Calculations on trigonal lithium iodide (LiI) in P-3m1 (+1% uniaxial strain parallel to [1-100]) with rev-vdW-DF2 yield an energy relative to the unstrained structure of 0.126 meV/atom and a uniaxial normal stress (compression negative) of 0.127 GPa. Calculations on Ti4Ni4In2BiSb in I-4 (-1.5% biaxial strain in the (001) plane) with SOGGA11 yield an energy relative to the unstrained structure of 6.277 meV/atom and an average of the two in-plane principal stresses (tension taken as positive) of -3.254 GPa. With PET-OMAD-S (machine-learned potential), we obtain for rhombohedral Ir<sub>2</sub>CuAl<sub>4</sub> in R-3m (shear strain of +2.25% between the [1-100] and [11-20] directions) an energy relative to the unstrained structure of 1.586 meV/atom and a stress in shear of 1.519 GPa. With HSE, we obtain for tetragonal YZrIr<sub>2</sub>Al in I-4m2 (-2.4% uniaxial strain parallel to [001]) (remark: doubtful) an energy relative to the unstrained structure of 5.374 meV/atom. Calculations on monoclinic ordered CdS<sub>0.25</sub>Se<sub>0.75</sub> in Pm (biaxial ε<sub>∥</sub> = +1.6%, (001) plane) with DFT-LDA yield an energy relative to the unstrained structure of 3.024 meV/atom and an average of the two in-plane principal stresses (tension taken as positive) of 1.248 GPa. With optB88-vdW, we obtain for LaYCu2S4 in P-3m1 (+1.5% biaxial strain in the (11-20) plane, other dimensions held) an energy relative to the unstrained structure of 5.969 meV/atom and an average of the two in-plane principal stresses (tension taken as positive) of 2.201 GPa. With GGA-PBEsol, we obtain for monoclinic ordered ZnSe<sub>0.25</sub>S<sub>0.5</sub>Te<sub>0.25</sub> in Cm (+2.4% uniaxial strain parallel to [100]) an energy relative to the unstrained structure of 3.068 meV/atom and a uniaxial normal stress (compression negative) of 1.874 GPa. With PET-MAD-S 1.6 (machine-learned potential), we obtain for Ta2ZnAl in Amm2 (+2% biaxial strain in the (001) plane) an energy relative to the unstrained structure of 12.14 meV/atom and an average of the two in-plane principal stresses (tension taken as positive) of 5.827 GPa. With PET-OMAD-S+D3(BJ) (machine-learned potential), we obtain for γ-indium(II) selenide in R3m (shear strain of +1.5% between the [1-100] and [0001] directions) an energy relative to the unstrained structure of 0.279 meV/atom and a stress in shear of 0.226 GPa. Calculations on tetragonal CuBS<sub>2</sub> in I-42d ((110) in-plane biaxial strain of +3%, no out-of-plane cell relaxation) with GGA-PBEsol yield an energy relative to the unstrained structure of 22.35 meV/atom and an average of the two in-plane principal stresses (tension taken as positive) of 8.098 GPa. Calculations on tetragonal Rb<sub>2</sub>Sc<sub>2</sub>F<sub>4</sub>Br<sub>3</sub>Cl in I4mm ((001) in-plane biaxial strain of -4.5%, no out-of-plane cell relaxation) with r²SCAN yield an energy relative to the unstrained structure of 49.78 meV/atom and an average of the two in-plane principal stresses (tension taken as positive) of -8.043 GPa. Calculations on orthorhombic BeHgZnS<sub>3</sub> in Imm2 (biaxial ε<sub>∥</sub> = +0.75%, (100) plane) with PET-OMAD-S (machine-learned potential) yield an energy relative to the unstrained structure of 0.888 meV/atom and an average of the two in-plane principal stresses (tension taken as positive) of 1.006 GPa. With TM, we obtain for Mg2ZnO3 in I4/mmm (+1.6% uniaxial strain along [001], other dimensions held) an energy relative to the unstrained structure of 1.905 meV/atom and a uniaxial normal stress (compression negative) of 4.632 GPa. With WC, we obtain for trigonal ordered Si<sub>0.4375</sub>Ge<sub>0.5625</sub> in P3m1 (+2.4% strain along the [0001] axis, no transverse cell relaxation) an energy relative to the unstrained structure of 6.847 meV/atom and a uniaxial normal stress (compression negative) of 4.189 GPa. Calculations on 4H hexagonal metallic silver (+1.2% uniaxial strain parallel to [11-20]) with EAM (force field) yield an energy relative to the unstrained structure of 0.723 meV/atom and a uniaxial normal stress (compression negative) of 1.092 GPa. With GGA-PBEsol, we obtain for kesterite-type copper zinc tin sulphide (-4.5% uniaxial strain parallel to [001]) an energy relative to the unstrained structure of 6.252 meV/atom and a uniaxial normal stress (compression negative) of -2.168 GPa. With GGA-PBEsol, we obtain for Cs3Ag2Cl2Br3 in I4/mmm (-2% uniaxial strain along [110]) an energy relative to the unstrained structure of 1.647 meV/atom and a uniaxial normal stress (compression negative) of -0.765 GPa. Calculations on rhombohedral magnesium germanium nitride (MgGeN<sub>2</sub>) in R-3m (biaxial ε<sub>∥</sub> = -1%, (10-10) plane) with r²SCAN yield an energy relative to the unstrained structure of 3.137 meV/atom and an average of the two in-plane principal stresses (tension taken as positive) of -5.098 GPa. With CHGNet 0.3.0 (machine-learned potential), we obtain for hexagonal Pt<sub>2</sub>Te in P6<sub>3</sub>/mmc (+4.5% uniaxial strain parallel to [1-100]) an energy relative to the unstrained structure of 5.913 meV/atom and a uniaxial normal stress (compression negative) of 1.994 GPa. With r²SCAN, we obtain for zinc blende Si<sub>0.5</sub>Ge<sub>0.5</sub> (+2.4% uniaxial strain parallel to [001]) an energy relative to the unstrained structure of 4.707 meV/atom and a uniaxial normal stress (compression negative) of 2.990 GPa. Calculations on rhombohedral Sb<sub>2</sub>S<sub>2</sub>Se in R-3m (biaxial ε<sub>∥</sub> = -2.25%, (0001) plane) with rVV10 (remark: doubtful) yield an energy relative to the unstrained structure of 8.122 meV/atom. With EAM (force field), we obtain for orthorhombic TaPt in Pmma (-1% uniaxial strain parallel to [001]) (remark: doubtful: it relaxed to a cell whose proportions differ from the given one's by over 8%) an energy relative to the unstrained structure of 0.707 meV/atom and a uniaxial normal stress (compression negative) of -1.362 GPa. With GGA-PBEsol, we obtain for trigonal ordered GaAs<sub>0.5</sub>Sb<sub>0.5</sub> in P3m1 (-1.2% uniaxial strain parallel to [11-20]) an energy relative to the unstrained structure of 0.935 meV/atom and a uniaxial normal stress (compression negative) of -1.063 GPa. With r²SCAN, we obtain for monoclinic Zn<sub>2</sub>HgSe<sub>2</sub>Te in Cm (shear strain of +1.5% between the [100] and [010] directions) an energy relative to the unstrained structure of 0.351 meV/atom and a stress in shear of 0.309 GPa.